DFT results

We ran rVV10 on N2SeS2O2 (C2/c) (at 1 GPa) and found that its computed band-gap energy is 1.15 eV.
When rhombohedral MgGeS3 (R-3) is calculated with HISS, the computed band-gap energy is 2.21 eV.
We ran B3LYP on Ruddlesden-Popper Ba2ZrO4 (I4/mmm) (at 6 GPa) and found that its computed band-gap energy is 5.03 eV.
When rhombohedral PbGe8C (R3m) is calculated with HSE06, the computed band-gap energy is 0.00 eV.
We ran HSEsol on monoclinic ordered Mg0.75Zn0.25O (C2/m) (+1.5% biaxial strain in (100), no Poisson relaxation) and found that its computed band-gap energy is 4.80 eV.
We ran r2SCAN+D3(BJ)-ATM on Mg2Zn2SSe3 (P3m1) (-2% uniaxial strain along [11-20]) and found that its computed band-gap energy is 2.14 eV.
We ran rVV10 on rhombohedral graphite (C) (R-3m) (+1.12% shear strain between [1-100] and [11-20]) and found that its computed band-gap energy is 0.00 eV. Experiment gives unstrained C (phase not stated) a band gap of 5.48 eV (0 K, indirect).
We ran v2-sregTM on AlB2N3 (P3m1) and found that its computed band-gap energy is 3.23 eV.
We ran MN15 on AgCd2AlSe4 (I-42m) and found that its computed band-gap energy is 3.08 eV.
We ran GW (G0W0 from r2SCAN) on monoclinic Sc2InAlN4 (P2/m) and found that its computed band-gap energy is 2.57 eV.
When Ti3NiPd2Ge3 (Amm2) is calculated with HSEsol, the computed band-gap energy is 0.00 eV.
When triclinic ScSe2 (P-1) is calculated with rev-vdW-DF2 (remark: doubtful: the gap is so narrow that the bands may be crossed or inverted), the computed band-gap energy is 0.08 eV.